Computed values

compound, system, method, remark, "increase in IIR per cell, reported as one line of the same peak amplitude [km/mol]"
"Si(100)-p(2×2) (clean, buckled dimers)", "gain peak (mostly the symmetric C-H stretch of CH3 bonded to N) in the infrared difference spectrum (after less before, reacting groups only, field normal to the surface, 20 cm-1 line width) of the step Hf(NEtMe)4 → Hf(NEtMe)3* + NEtMe*, in-plane cell area of 1.2 nm²", r2SCAN+rVV10, "not checked against measurements; this method's intensities are noisy on Si and Ge, and weak ones by twofold or more; the product may have lower forms", 48